Computed values

formula; space group; case; functional; remark; result
Ge; Fd-3m; stretched along [111] with all other stress components relaxed to a constant 4 GPa hydrostatic pressure, stress and strain in excess of their hydrostatic values; r²SCAN; not checked against measurements; "ideal strength in tension (first peak of the true stress vs. strain curve) 18.4 GPa; engineering strain corresponding to the ideal tensile strength 20 %"
GaN; P63mc; ordered alloy with Al on 1 of 6 Ga sites, wurtzite structure, neutral Ga5AlN6 cell of symmetry P31m, in tension along [0001], other stresses relaxed; HSE06 on r2SCAN geometries; "not checked against measurements; earlier instabilities weren't tested"; theoretical tensile strength (estimated at the strain of the r2SCAN stress peak) 36.1 GPa
GaAs; F-43m; in tension along [211], other stresses relaxed; HSE06 on r2SCAN geometries; "the same calculation in r2SCAN missed its lab check; a rough estimate, from a coarse k-mesh"; theoretical tensile strength (estimated at the strain of the r2SCAN stress peak) 13.9 GPa
Si; Fd-3m; relaxed [100] tensile loading at a fixed hydrostatic pressure of −2 GPa, stress and strain measured from equilibrium at that pressure; r²SCAN; not checked against measurements; "ideal strength in tension (first peak of the true stress vs. strain curve) 28.8 GPa; engineering strain corresponding to the ideal tensile strength 27.5 %"
interstitially O-doped Σ9 (114)[1-10] symmetric tilt GB of bcc W; -; one O atom per 0.21 nm² of GB area, tension normal to the GB at 0 K, lateral lattice parameters fixed, 34-site bicrystal, minimum width 4.5 Å, GB spacing 13 Å; PBEsol; "not checked against measurements; a rearranged structure's, as its atoms slid first; usually a few % past an instability"; theoretical tensile strength (peak normal stress) 29.5 GPa
O3 Sr1 Ti1; Pm-3m; cubic perovskite structure, in tension along [110], other stresses relaxed; HSE06 on r2SCAN geometries; "the same calculation in r2SCAN missed its lab check; in r2SCAN the structure is unstable, or nearly so, even before it's strained; earlier instabilities weren't tested"; theoretical tensile strength (estimated at the strain of the r2SCAN stress peak) 60.6 GPa
Σ3 (111)[1-10] symmetric tilt grain boundary in CsCl-type NiAl; -; uniaxial tensile strain along the GB normal, no Poisson contraction, 0 K, 32-site bicrystal, narrowest width 4.0 Å, GB separation 14 Å, cutoff energy 450 eV; PBEsol; "not checked against measurements; usually a few % past an instability"; theoretical tensile strength (peak normal stress) 24.7 GPa
As1 In1; F-43m; under [111] uniaxial tensile stress; r²SCAN; this method missed its lab check; "ideal strength in tension (first peak of the true stress vs. strain curve) 10.4 GPa; ideal strength normalized by Young's modulus 0.110"
Fe; Im-3m; under [111] uniaxial tensile stress; r²SCAN; "the same calculation in PBEsol missed its lab check; functionals differ widely for this metal; in PBEsol an instability sets in before the peak"; ideal strength in tension (first peak of the true stress vs. strain curve) 24.9 GPa
Al; Fm-3m; relaxed [100] tensile loading at a fixed hydrostatic pressure of −2 GPa, stress and strain measured from equilibrium at that pressure; r²SCAN; "not checked against measurements; in r2SCAN an instability sets in before the peak"; "ideal strength in tension (first peak of the true stress vs. strain curve) 13.3 GPa; engineering strain corresponding to the ideal tensile strength 30 %"
In1 P1; F-43m; ordered alloy with gallium at a site fraction x = 1/4 on the indium sublattice, P-43m In3GaP4 cell, zero net charge, [111] tensile loading, transverse and shear stresses relaxed; PBEsol; "not checked against measurements; earlier instabilities weren't tested"; "ideal strength in tension (first peak of the true stress vs. strain curve) 12.3 GPa; engineering strain corresponding to the ideal tensile strength 14.4 %; solute-induced relative change in the host's ideal strength in tension -1.5 %"
Al1 N1; P63mc; WZ, [2-1-13] tension, other σij = 0; r²SCAN; this method missed its lab check; "ideal strength in tension (first peak of the true stress vs. strain curve) 47.4 GPa; ideal strength normalized by Young's modulus 0.148"
perfect crystal of fcc Ir; -; pulled normal to (111) at 0 K with the lateral lattice held and no shear, in its smallest cell, which allows no slip; RPBE; not checked against measurements; theoretical tensile strength (peak normal stress) 47.1 GPa
interstitially B-doped Σ9 (114)[1-10] symmetric tilt GB of bcc Mo; -; one B atom per 0.21 nm² of GB area, tension normal to the GB at 0 K, lateral lattice parameters fixed, 36-site bicrystal, minimum width 4.5 Å, GB spacing 14 Å; r²SCAN; "not checked against measurements; usually a few % past an instability"; theoretical tensile strength (peak normal stress) 40.4 GPa
O2 Si1; P3121; α-quartz structure, uniaxial tension along [10-11], all other stress components relaxed; RPBE; "the same calculation in r2SCAN missed its lab check; the indices depend on the axes' setting, which may be turned 180° about c from the usual one"; ideal strength in tension (first peak of the true stress vs. strain curve) 42.2 GPa
N1 Nb1; Fm-3m; under [111] uniaxial tensile stress; RPBE; "the same calculation in r2SCAN missed its lab check; in r2SCAN the structure is unstable, or nearly so, even before it's strained; another distortion may set in much earlier; earlier instabilities weren't tested"; ideal strength in tension (first peak of the true stress vs. strain curve) 89.5 GPa